At the LAK on r²SCAN geometries level, an O atom (bonded to 2 In and 2 Zn; 3.71 Å from the defect) at interstitial H (charge -1; as H on metal; nearest metals Ga at 1.6 Å, Zn at 2.1 Å, Ga at 3.2 Å, Zn at 3.4 Å and In at 3.7 Å) in a-InGaZnO₄ (low density, 4.75 g/cc) (remark: such values missed their lab check; a learned potential made the glass; usually not the lowest form at this charge) shows a C_Q(¹⁷O) of -1.21 MHz.